reaction HCOOH* → HCO* + OH* on Ru(10-15) precovered with 0.6 cymene per nm², 1.69 nm² cell, cymene: p-cymene | optB88-vdW//rev-vdW-DF2 (remark: the same calculation in rev-vdW-DF2 missed its lab check on clean surfaces' barriers; the search may have missed a lower arrangement of the layer; the clean surface's value is doubtful; the clean surface's cell may differ in width) | transition-state destabilization relative to the clean surface, both energies referenced to the gas (positive = less stable) -0.07 eV
transition state of the gas-phase silylation WH2Cp2 + SiH4 → WH2(SiH3)Cp + CpH, on the triplet surface | ωB97X-D3(BJ) | imaginary frequency magnitude 622 cm-1 | W···H separation in the additional bonding contact between the reactants 1.76 angstrom | order of the additional tungsten-hydrogen bond between the two reacting species from Mayer analysis 0.46 | H···Si separation in the additional bonding contact between the reactants 2.01 angstrom | order of the additional hydrogen-silicon bond between the two reacting species from Mayer analysis 0.22 | overall charge on the first reactant's atoms by Hirshfeld (stockholder) partitioning 0.14 e
a Ge dangling bond (backed by two Ge and one O) near the interface of GeO2 on Ge(001), 0.9 Å into the Ge from interface 1, total charge 0, reaction: Ge-H + H2O → Ge-OH + H2 | hybrid DFT (HSE06) (remark: one path at one site in one model; an end point may not be fully relaxed; the products have a lower arrangement; not checked against measurements) | energy of the final state with respect to the neutral passivated site alone and a free H2O molecule 0.90 eV
periodic (101) heterostructure of rutile-structured TiO2 and ZrO2, period: 2 + 1 cation planes, stress: zero, space group: P21/c | r²SCAN+rVV10 (remark: not checked against measurements; the rutile cell can't hold a distortion that may lower it) | calculated band gap 2.58 eV
amorphous SiO2 with 4.1 OH per nm², reaction [C5H9O2]* + Hf(NMe2)4 → NMe2* + [C5H9O2]Hf(NMe2)3 (Hf(NMe2)4 = tetrakis(dimethylamido)hafnium) at a full inhibitor layer of pivalic acid (bound by tBuCOOH + OH* → C5H9O2* + H2O; 2.8 per nm²), 1.45 nm² cell | optB88-vdW//r²SCAN+rVV10 (remark: not checked against measurements; an unconfirmed saddle; one patch of a glass that a learned potential made; the slab has a lower form) | transition-state energy relative to the separated reactants 0.56 eV | transition-state energy relative to the adsorbed state 1.70 eV
monoclinic HfO2, substitutional Cd impurity at the Hf site, spin state with total moment 1 μB for defect charge -1 and 0 μB for defect charge -2 | DFT (r2SCAN) (remark: one charge is never the lowest (negative U); from an extrapolated curve; such values missed their lab check) | Franck–Condon energy EFC in final charge state -1, from the ground-state geometry of initial charge state -2 0.63 eV | Huang–Rhys factor in charge state -1, starting from the geometry of charge state -2 19
cubic diamond (C), diffusion of interstitial Ga, path: the lowest for long-range travel along one line, charge +1 | DFT (r2SCAN) (remark: a rival form or path lies close; this method missed its lab check) | lowest principal component of the activation elastic dipole tensor, transition state minus the orientation average of the ground state (positive if the crystal expands) -39.7 eV | middle eigenvalue of ΔP = P_saddle − ⟨P_ground state⟩, with ⟨ ⟩ the average over orientations (positive for lattice expansion) -9.4 eV | largest eigenvalue of ΔPij = Pij(saddle) − ⟨Pij(ground state)⟩ averaged over orientations (positive for lattice expansion) 44.8 eV
monoclinic ZrO2 (P21/c), interstitial F next to interstitial H, in its lowest form at each charge | DFT (r2SCAN) (remark: the pair may not be bound; not checked against measurements) | lowest eigenvalue of the elastic dipole tensor in charge state -2, with the Fermi level at the VBM (positive for lattice expansion) 2.8 eV | median eigenvalue of Pij for q = -2 and EF = Ev (positive = lattice expansion) 7.0 eV | maximum eigenvalue of the elastic dipole tensor Pij for q = -2 and EF = E_VBM (positive = expansive) 10.3 eV